First-principles data

orthorhombic UIrGe2 in Immm, no. 71
functional: r2SCAN
Fermi-level density of states: 0.60 per eV per atom

hexagonal LaNiSi in P-6m2, no. 187
functional: r2SCAN
Fermi-level density of states: 0.73 per eV per atom

cubic SrLa3Ni in Pm-3m, no. 221
functional: r2SCAN
Fermi-level density of states: 1.50 per eV per atom

monoclinic Co5Al in C2/m, no. 12
functional: r2SCAN
Fermi-level density of states: 0.86 per eV per atom

Sc3PdO in Cmcm
functional: r2SCAN
Fermi-level density of states: 0.77 per eV per atom

trigonal Cs3KCa2F9 in P-3m1, no. 164
functional: r2SCAN
Fermi-level density of states: 0.99 per eV per atom

monoclinic MgPd4Cu in C2/m, no. 12
functional: r2SCAN
Fermi-level density of states: 0.45 per eV per atom

monoclinic Mn5S8 in C2/m, no. 12
functional: r2SCAN
Fermi-level density of states: 0.36 per eV per atom

Mn3As2 in C2/m
functional: r2SCAN
Fermi-level density of states: 0.30 per eV per atom

orthorhombic Nb3Ru2Ir in Cmmm, no. 65
functional: r2SCAN
Fermi-level density of states: 1.12 per eV per atom

Hf3Zr2Mn in Cmmm
functional: r2SCAN
Fermi-level density of states: 0.54 per eV per atom

tetragonal Ti4MnSb2 in I4/mcm, no. 140
functional: r2SCAN
Fermi-level density of states: 0.41 per eV per atom

orthorhombic Sr2Ge2Bi in Cmmm, no. 65
functional: r2SCAN+rVV10
Fermi-level density of states: 0.39 per eV per atom

monoclinic Ca2MnRhO6 in P2_1/m, no. 11
functional: r2SCAN+U
Fermi-level density of states: 0.35 per eV per atom

orthorhombic MgTi3Zn4 in Pmmm, no. 47
functional: r2SCAN
Fermi-level density of states: 0.37 per eV per atom

DyPdSb in P63mc
functional: r2SCAN
Fermi-level density of states: 0.077 per eV per atom

hexagonal Sc6ZnAs2 in P-62m, no. 189
functional: r2SCAN
Fermi-level density of states: 0.44 per eV per atom

Ba4Mg3Au in P4/mmm
functional: r2SCAN
Fermi-level density of states: 0.95 per eV per atom

monoclinic MgNi2As2 in C2/m, no. 12
functional: r2SCAN
Fermi-level density of states: 0.42 per eV per atom

Y2V2Co15 in R-3m
functional: r2SCAN
Fermi-level density of states: 0.69 per eV per atom

rhombohedral Y4MgRu2Cu in R-3m, no. 166
functional: r2SCAN
Fermi-level density of states: 0.68 per eV per atom

monoclinic MgPt6B3 in Cm, no. 8
functional: r2SCAN
Fermi-level density of states: 0.24 per eV per atom

orthorhombic Pt7Ge2B2 in Cmmm, no. 65
functional: r2SCAN
Fermi-level density of states: 0.21 per eV per atom

hexagonal La3NiPt2Sn3 in P-62m, no. 189
functional: r2SCAN
Fermi-level density of states: 0.32 per eV per atom

tetragonal FeCu3Zn4 in P4/mmm, no. 123
functional: r2SCAN
Fermi-level density of states: 0.32 per eV per atom

tetragonal Zr2GaSb3 in P-4m2, no. 115
functional: r2SCAN
Fermi-level density of states: 0.32 per eV per atom

cubic Cu3Co4O12 in Im-3, no. 204
functional: r2SCAN+U
Fermi-level density of states: 0.57 per eV per atom

tetragonal Nb4Zn5 in I4/mmm, no. 139
functional: r2SCAN
Fermi-level density of states: 0.78 per eV per atom

orthorhombic Ti2Zn5Al in Pbam, no. 55
functional: r2SCAN
Fermi-level density of states: 0.48 per eV per atom

YZr4Co5 in P4/mmm
functional: r2SCAN
Fermi-level density of states: 0.45 per eV per atom

orthorhombic La2PtZn in Amm2, no. 38
functional: r2SCAN
Fermi-level density of states: 0.77 per eV per atom

monoclinic Sr4PdAu2 in Cm, no. 8
functional: r2SCAN
Fermi-level density of states: 0.56 per eV per atom